Calculated properties

PBEsol gives a two-dimensional crystal of MoNb₂S₄Se₄Ta (remark: doubtful: it includes the strain energy of another functional's geometry) a mixing energy relative to isostructural NbMoS₂Se₂ and NbTaS₂Se₂ sheets of 2.845 meV/atom.